1. triclinic C6H11Cl2N3O10 (No. 2): r2SCAN+rVV10 formation energy -0.30 eV per atom
2. rhombohedral BaRu3O12 (No. 161): DFT (r2SCAN) net magnetic moment 0.12 μB per atom
3. orthorhombic BaRh2Al3 (No. 63): DFT (r2SCAN) interband ε2 (3 eV) 7.2, interband ε2 (5 eV) 6.3
4. monoclinic Rb3GdF6 (No. 5): DFT (r2SCAN) other spins edge below the valence band top 0.76 eV, other spins edge above the conduction band bottom 0.05 eV
5. monoclinic BaAu2SbAs (No. 11): r2SCAN+rVV10 elastic constant (C11) 109 GPa, elastic constant (C12) 66.3 GPa, elastic constant (C13) 58.4 GPa, elastic constant (C22) 111 GPa, elastic constant (C23) 57.4 GPa, elastic constant (C33) 114 GPa
6. rhombohedral Rb4CaBr6 (No. 167): r2SCAN+rVV10 shifted to the HSE06 gap refractive index at long wavelengths 1.67, electronic permittivity 2.77, refractive index at 589 nm 1.69, birefringence at long wavelengths 0.006, birefringence at 589 nm 0.006, Abbe number 37
7. Mg4Rh5Sn (P4/mmm): DFT (r2SCAN) resistivity times mean free path along worst axis 25.5 ×10⁻¹⁶ Ω m²
8. orthorhombic SrBiF5 (No. 57): DFT (r2SCAN) electron mass (along b) 0.68 m_e, electron mass (along a) 0.90 m_e, electron mass (along c) 1.2 m_e
9. orthorhombic FrCuAlF6 (No. 74): DFT (r2SCAN) formation energy -3.06 eV per atom
10. orthorhombic La2MgBi5 (No. 65): r2SCAN+rVV10 plasma frequency 4.51 eV, rms Fermi velocity 6.84 ×10⁵ m/s, resistivity times mean free path 17.9 ×10⁻¹⁶ Ω m², lowest plasma frequency 3.90 eV, highest plasma frequency 4.99 eV, resistivity times mean free path along best axis 14.4 ×10⁻¹⁶ Ω m²
11. orthorhombic V12CoGa3 (No. 47): DFT (r2SCAN) formation energy -0.21 eV per atom
12. rhombohedral Mg2Pd3Bi2 (No. 160): DFT (r2SCAN) plasma frequency 5.03 eV, rms Fermi velocity 7.31 ×10⁵ m/s, resistivity times mean free path 14.5 ×10⁻¹⁶ Ω m², lowest plasma frequency 4.93 eV, highest plasma frequency 5.07 eV, resistivity times mean free path along best axis 14.1 ×10⁻¹⁶ Ω m²
13. orthorhombic Y3Pt2Ga9 (No. 71): DFT (r2SCAN) (remark: metallic, and in good metals electrons carry most of the heat) bulk over shear modulus 1.65, longitudinal sound speed 4.62 km/s, transverse sound speed 2.68 km/s, mean sound speed 2.97 km/s, Debye temperature 336 K, minimum lattice thermal conductivity 0.80 W/(m K)
14. triclinic Na2Cu(SeO4)2 (No. 2): r2SCAN with spin–orbit coupling orbital moments (spins along [1 −0.10 0.26], Cu) 0.026 μB, orbital moments (spins along [−0.16 1 −0.34], Cu) 0.027 μB
15. monoclinic CeU3Np2S6 (No. 12): DFT (r2SCAN) volume 22.4 Å³ per atom
16. CaMgPd4Sn2 (R-3m): DFT (r2SCAN) (remark: metallic, and in good metals electrons carry most of the heat) bulk over shear modulus 2.30, longitudinal sound speed 3.83 km/s, transverse sound speed 2.01 km/s, mean sound speed 2.25 km/s, Debye temperature 254 K, minimum lattice thermal conductivity 0.63 W/(m K)